| crystal | symmetry | case | functional | remark | result |
|---|---|---|---|---|---|
| theta-aluminium oxide | - | (Mg_Al + Ga_Al) complex, charge +1, spin 1, on the Al site with 4 O at a mean 1.77 Å and the Al site with 6 O at a mean 1.93 Å, about C1 symmetry | HSE06 hybrid DFT | - | net spin on all the Al atoms -0.03 electrons; net spin on all the Ga atoms 0.00 electrons; net spin on all the Mg atoms -0.01 electrons; net spin on all the O atoms 2.04 electrons |
| wurtzite AlN | P63mc | Ti on Al's site next to Zn on Al's site, charge -1, spin 1/2, about Cs symmetry | PBEsol on HSE06 geometries | - | net spin on all the Al atoms 0.10 electrons; net spin on all the N atoms 0.10 electrons; net spin on all the Ti atoms 0.80 electrons; net spin on all the Zn atoms 0.01 electrons |
| rutile SnO2 | P42/mnm | Al on Sn's site next to In on Sn's site, charge -1, spin 1/2, about Cs symmetry | DD-PBE0 on HSE06 geometries | - | net spin on all the Al atoms -0.01 electrons; net spin on all the In atoms 0.00 electrons; net spin on all the O atoms 1.02 electrons; net spin on all the Sn atoms -0.01 electrons |
| hexagonal boron nitride | - | (Be_B + Al_B) complex, charge state 0, total spin S = 1/2, near-C1 symmetry, experimental lattice constants | HSE06 hybrid DFT | - | net spin on all the Al atoms 0.01 electrons; net spin on all the B atoms 0.01 electrons; net spin on all the Be atoms 0.01 electrons; net spin on all the N atoms 0.97 electrons |
| monoclinic ZrO2 | P21/c | Al on Zr's site next to a vacancy of O, charge +2, spin 1/2, on the O site with 3 Zr at a mean 2.09 Å, about C1 symmetry | DD-PBE0 on HSE06 geometries | - | net spin on all the Al atoms -0.01 electrons; net spin on all the O atoms 1.02 electrons; net spin on all the Zr atoms -0.01 electrons |
| C | Fd-3m | Al on C's site next to a vacancy of C, charge -1, spin 1, about D3d symmetry | PBEsol on HSE06 geometries | - | net spin on all the Al atoms 0.07 electrons; net spin on all the C atoms 1.93 electrons |
| HfO2 (hafnium dioxide) | Pca21 | (Y_Hf + Al_Hf) complex, q = -1, S = 1/2, approximately C1 symmetry | DD-PBE0 on HSE06 geometries | this charge is never the stable one; the electron may be partly the host's own | net spin on all the Al atoms -0.01 electrons; net spin on all the Hf atoms -0.01 electrons; net spin on all the O atoms 1.02 electrons; net spin on all the Y atoms 0.00 electrons |
| Si2N2O (disilicon dinitride oxide) | Cmc21 | (B_Si + Al_Si) complex, q = -1, S = 1/2, approximately C1 symmetry | PBEsol on HSE06 geometries | - | net spin on all the Al atoms 0.00 electrons; net spin on all the B atoms -0.01 electrons; net spin on all the N atoms 0.87 electrons; net spin on all the O atoms 0.12 electrons; net spin on all the Si atoms 0.02 electrons |
| anatase titania | - | (N_O + Al_Ti) complex, net charge +1, electron spin 1/2, roughly Cs local symmetry | HSE06 hybrid DFT | - | net spin on all the Al atoms 0.00 electrons; net spin on all the N atoms 0.64 electrons; net spin on all the O atoms 0.34 electrons; net spin on all the Ti atoms 0.01 electrons |
| beta-gallia | - | (Ti_Ga + Al_Ga) complex, charge state 0, total spin 1/2, Ga sites with CN = 6 (avg. Ga–O 2.00 Å) and CN = 6 (avg. 2.00 Å), point group ≈ C1 | r2SCAN on HSE06 geometries | - | net spin on all the Al atoms 0.01 electrons; net spin on all the Ga atoms 0.03 electrons; net spin on all the O atoms 0.09 electrons; net spin on all the Ti atoms 0.89 electrons |
| A-type lanthanum(III) oxide | - | (V_O + Al_La) complex, defect charge -2, spin quantum number 1, O lattice site coordinated to 4 La, ⟨d⟩ = 2.39 Å, point symmetry approx. C1 | r2SCAN on HSE06 geometries | the ground state is unsure; probably depends on the cell's size | net spin on all the Al atoms 0.00 electrons; net spin on all the La atoms 1.19 electrons; net spin on all the O atoms 0.81 electrons |